With HSE, we obtain for a vacancy of O next to a vacancy of O in monoclinic HfO2 (space group P21/c) (charge +1, spin 1/2, on the O site with 4 Hf at a mean 2.20 Å and the O site with 3 Hf at a mean 2.08 Å, about C1 symmetry, nucleus: Hf with 5 O at 2.02 to 2.16 Å, 4.06 Å from the atom with the most spin) (remark: hardly checked against measurements for such a metal; the orbital term is left out, and may be large; the isotropic part lacks core polarization) a smallest-magnitude principal value of the ¹⁷⁷Hf hyperfine tensor of 35.4 MHz, a ¹⁷⁷Hf principal hyperfine coupling constant (middle by magnitude) of 37.5 MHz and a ¹⁷⁷Hf principal hyperfine coupling constant (largest in magnitude) of 57.4 MHz.